DFT results

Compound; Case; Method; Remark; Result
the reaction AlCl2I* → AlCl2* + I* on Al/Ir-terminated IrAl(110); -; rev-vdW-DF2; this method puts whole depositions too far uphill; ΔrE for separately adsorbed species -0.26 eV
dissociation of adsorbed CH3CH(CH3)OH into adsorbed CH3CH(CH3)O and H on the N/Ti-terminated TiN(100) surface; -; r2SCAN+rVV10//rev-vdW-DF2; not checked against measurements; ΔrE for separately adsorbed species -0.47 eV
H2O* + O* → 2 OH* on the Si-terminated CoSi2(111) surface; -; r2SCAN+rVV10//rev-vdW-DF2; not checked against measurements; ΔrE for separately adsorbed species -1.07 eV
amorphous MoO3 with 4.1 OH/nm² (model of the native oxide on Mo); "reaction O-H* + Hf(NMe2)4 → O-Hf(NMe2)3* + HNMe2 (Hf(NMe2)4 = tetrakis(dimethylamido)hafnium) at a full inhibitor layer of (dimethylamino)trimethylsilane (bound by SiMe3(NMe2) + H* → SiC3H9* + C2H7N; 2.7 per nm²), 1.46 nm² cell"; rev-vdW-DF2//r2SCAN+rVV10; "not checked against measurements; a surface atom is drawn up, over an unknown barrier; may be too low, as electrons probably enter the slab's coarsely sampled conduction band; one patch of a glass that a learned potential made"; "reaction energy with the products still adsorbed, referenced to the separated reactants -1.40 eV; reaction energy to the fully separated products, referenced to the separated reactants -0.64 eV"
elementary step SiF4* + * → SiF3* + F* on Mo(110); -; RPBE//rev-vdW-DF2; not checked against measurements; ΔrE for separately adsorbed species -0.49 eV
Re(0001) + 1.0 F nm⁻² (terrace); etch step *ReF + *F → ReF2(g) (the Re is an adatom, and takes F from the terrace), 1.05 nm² cell; r2SCAN+rVV10; not checked against measurements; reaction energy to the adsorbed products, before desorption -0.02 eV
amorphous SiO2 with 4.1 OH per nm²; "reaction WF6 → WF5* + F* at a full inhibitor layer of acetic acid (bound by AcOH + OH* → C2H3O2* + H2O; 3.4 per nm²), 1.45 nm² cell"; rev-vdW-DF2//r2SCAN+rVV10; "not checked against measurements; one patch of a glass that a learned potential made; other bonds change too; the slab has a lower form"; reaction energy with the products still adsorbed, referenced to the separated reactants -0.04 eV
Ta(CH3)3(NH3)Cl2(ads) → Ta(CH3)2(NH3)Cl2(ads) + CH3(ads) on ε-TaN(10-11) (N termination); -; rev-vdW-DF2; this method puts whole depositions too far uphill; ΔrE for separately adsorbed species -1.29 eV